{"formula": "4H-zinc sulfide", "case": "Pt at the Zn position (site 1 of 2), 1/16 substitution", "xc": "r²SCAN", "remark": "doubtful: the moment doesn't fit the electron count, so bands are partly filled on this k-mesh", "total spin magnetic moment of the cell [μ_B]": 1.778, "highest spin magnetic moment among all atomic sites [μ_B]": 0.779}
{"formula": "monoclinic gadolinium oxide", "sg": "C2/m", "case": "Ca at the Gd position (site 2 of 3), 1/12 substitution", "xc": "r²SCAN", "total spin magnetic moment of the cell [μ_B]": 76, "highest spin magnetic moment among all atomic sites [μ_B]": 6.750}
{"formula": "MnHgSe2", "sg": "P63/mmc", "case": "neutral Hg vacancy, 32-atom cell", "xc": "HSE06", "total spin magnetic moment of the cell [μ_B]": 24, "highest spin magnetic moment among all atomic sites [μ_B]": 3.722}
{"formula": "anorpiment (arsenic trisulfide)", "sg": "P-1", "case": "Si at the As position (site 1 of 4), 1/16 substitution", "xc": "rVV10", "total spin magnetic moment of the cell [μ_B]": 1, "highest spin magnetic moment among all atomic sites [μ_B]": 0.221}
{"formula": "SnGe3Si6", "sg": "Cm", "case": "neutral Si vacancy (site 6 of 6), 30-atom cell", "xc": "vdW-DF-cx", "remark": "doubtful: the moment doesn't fit the electron count, so bands are partly filled on this k-mesh", "total spin magnetic moment of the cell [μ_B]": 0.620, "highest spin magnetic moment among all atomic sites [μ_B]": 0.125}
{"formula": "MnS", "sg": "I-4m2", "case": "Cl substituting for S, 1 in 16", "xc": "GGA-PBEsol", "remark": "doubtful", "total spin magnetic moment of the cell [μ_B]": 0.001, "highest spin magnetic moment among all atomic sites [μ_B]": 3.822}
{"formula": "B₄P₃Sb", "sg": "Amm2", "case": "neutral native Sb interstitial, 64-atom supercell", "xc": "B3LYP", "total spin magnetic moment of the cell [μ_B]": 1, "highest spin magnetic moment among all atomic sites [μ_B]": 0.045}
{"formula": "Mo₂S₆Sn", "sg": "P3m1", "case": "Fe at the Mo position (site 1 of 2), 1/8 substitution", "xc": "LDA+U", "remark": "doubtful: the moment doesn't fit the electron count, so bands are partly filled on this k-mesh", "total spin magnetic moment of the cell [μ_B]": 2.911, "highest spin magnetic moment among all atomic sites [μ_B]": 3.219}
{"formula": "ordered GaTe₀.₅Se₀.₅", "sg": "P-6m2", "case": "neutral Ga vacancy (next to 1 Ga and 3 Se), 32-atom supercell", "xc": "rev-vdW-DF2", "remark": "doubtful: the moment doesn't fit the electron count, so bands are partly filled on this k-mesh", "total spin magnetic moment of the cell [μ_B]": 0.516, "highest spin magnetic moment among all atomic sites [μ_B]": 0.029}
{"formula": "BiRbSn", "sg": "P6₃mc", "case": "Al at the Sn position, 1/8 substitution", "xc": "mBEEF", "remark": "doubtful: the moment doesn't fit the electron count, so bands are partly filled on this k-mesh", "total spin magnetic moment of the cell [μ_B]": 0.779, "highest spin magnetic moment among all atomic sites [μ_B]": 0.082}
{"formula": "AlGd₃O", "sg": "C222", "case": "Pb at the Al position, 1/6 substitution", "xc": "HSE06", "total spin magnetic moment of the cell [μ_B]": 0.054, "highest spin magnetic moment among all atomic sites [μ_B]": 7.106}
{"formula": "AsSbU", "sg": "P4/nmm", "case": "neutral U vacancy, 24-atom supercell", "xc": "PBEsol+SOC", "remark": "doubtful", "total spin magnetic moment of the cell [μ_B]": 2.881}
{"formula": "Rb2KMnF6", "sg": "I4/m", "case": "O substituting for F (4-fold site), 1 in 18", "xc": "TM", "total spin magnetic moment of the cell [μ_B]": 11, "highest spin magnetic moment among all atomic sites [μ_B]": 3.643}
{"formula": "rock-salt zinc oxide", "case": "neutral Zn vacancy, 32-atom supercell", "xc": "GGA-PBEsol", "total spin magnetic moment of the cell [μ_B]": 1.906, "highest spin magnetic moment among all atomic sites [μ_B]": 0.114}
{"formula": "gallium(II) sulfide", "sg": "R-3m", "case": "Mo at the S position, 1/14 substitution", "xc": "rVV10", "total spin magnetic moment of the cell [μ_B]": 2, "highest spin magnetic moment among all atomic sites [μ_B]": 1.657}
{"formula": "Gd₂Nb₂O₇P", "sg": "P1", "case": "dopants close together", "xc": "PBEsol+U", "total spin magnetic moment of the cell [μ_B]": 28, "highest spin magnetic moment among all atomic sites [μ_B]": 6.853}
{"formula": "La₄O₁₂Zr₃", "sg": "R-3", "case": "neutral La on the Zr site (site 2 of 2), 38-atom supercell", "xc": "GGA-PBEsol", "total spin magnetic moment of the cell [μ_B]": 1, "highest spin magnetic moment among all atomic sites [μ_B]": 0.262}
{"formula": "karrooite (MgTi2O5)", "sg": "Cmcm", "case": "Si substituting for O (next to 2 Mg and 2 Ti), 1 in 30", "xc": "mBEEF", "total spin magnetic moment of the cell [μ_B]": 1.999, "highest spin magnetic moment among all atomic sites [μ_B]": 0.511}
{"formula": "HfO₄V", "sg": "P2/c", "case": "neutral Hf on the vanadium site, 24-atom supercell", "xc": "r²SCAN", "total spin magnetic moment of the cell [μ_B]": 3, "highest spin magnetic moment among all atomic sites [μ_B]": 0.836}
{"formula": "sodium hexafluorotitanate", "sg": "P-31m", "case": "neutral native Na interstitial, 27-atom supercell", "xc": "LDA", "total spin magnetic moment of the cell [μ_B]": 1, "highest spin magnetic moment among all atomic sites [μ_B]": 0.279}
{"formula": "Al₄AsGa₂Sb₅", "sg": "P3m1", "case": "Pb at the Al position (site 2 of 4), 1/16 substitution", "xc": "PBEsol+D3(BJ)", "remark": "doubtful: the moment doesn't fit the electron count, so bands are partly filled on this k-mesh", "total spin magnetic moment of the cell [μ_B]": 0.536, "highest spin magnetic moment among all atomic sites [μ_B]": 0.054}
{"formula": "Ga₄In₂P₅Sb", "sg": "Cm", "case": "neutral In vacancy (next to 4 P), 36-atom supercell", "xc": "r²SCAN", "remark": "doubtful: the moment doesn't fit the electron count, so bands are partly filled on this k-mesh", "total spin magnetic moment of the cell [μ_B]": 0.558, "highest spin magnetic moment among all atomic sites [μ_B]": 0.076}
{"formula": "wolframite nickel tungstate", "case": "As at the W position, 12.5% As doping", "xc": "r²SCAN", "remark": "not the ground state; doubtful", "total spin magnetic moment of the cell [μ_B]": 17}
{"formula": "AuCoNa₄O₅", "sg": "Cmcm", "case": "neutral Au vacancy, 44-atom supercell", "xc": "GGA-PBEsol", "total spin magnetic moment of the cell [μ_B]": 15, "highest spin magnetic moment among all atomic sites [μ_B]": 2.643}
{"formula": "Ge₃In₂N₈Zn₃", "sg": "Pm", "case": "neutral N vacancy (site 2 of 8), 32-atom supercell", "xc": "r²SCAN+D3(BJ)-ATM", "remark": "doubtful", "total spin magnetic moment of the cell [μ_B]": 0.401, "highest spin magnetic moment among all atomic sites [μ_B]": 0.031}
{"formula": "CaF₅Mn", "sg": "C2/c", "case": "Mg at the Mn position, 1/4 substitution", "xc": "vdW-DF-cx", "remark": "not the ground state", "total spin magnetic moment of the cell [μ_B]": 11, "highest spin magnetic moment among all atomic sites [μ_B]": 3.314}
{"formula": "La2Ti2SiO9", "sg": "C2/m", "case": "Cd substituting for Ti (site 1 of 2), 1 in 4", "xc": "r²SCAN+rVV10", "total spin magnetic moment of the cell [μ_B]": 1.997, "highest spin magnetic moment among all atomic sites [μ_B]": 0.369}
{"formula": "orthorhombic magnesium germanium nitride", "case": "vanadium at the Ge position, 1/8 substitution", "xc": "LDA", "total spin magnetic moment of the cell [μ_B]": 1, "highest spin magnetic moment among all atomic sites [μ_B]": 0.998}
{"formula": "delafossite silver aluminate", "sg": "R-3m", "case": "Ru at the Ag position, 1/7 substitution", "xc": "r²SCAN+rVV10", "total spin magnetic moment of the cell [μ_B]": 3}
{"formula": "O₇Si₂TiY", "sg": "C2", "case": "H at the O position (site 2 of 4), 4.76% H doping", "xc": "r²SCAN", "total spin magnetic moment of the cell [μ_B]": 4, "highest spin magnetic moment among all atomic sites [μ_B]": 1.238}
{"formula": "BaSrCu2S2F2", "sg": "P4mm", "case": "neutral Cu vacancy, 32-atom cell", "xc": "WC", "remark": "doubtful", "total spin magnetic moment of the cell [μ_B]": 0.001, "highest spin magnetic moment among all atomic sites [μ_B]": 0.000}
{"formula": "Ba₂LaO₆Ru", "sg": "R-3", "case": "S at the O position, 1/18 substitution", "xc": "GGA-PBEsol", "remark": "not the ground state", "total spin magnetic moment of the cell [μ_B]": 8.999, "highest spin magnetic moment among all atomic sites [μ_B]": 1.657}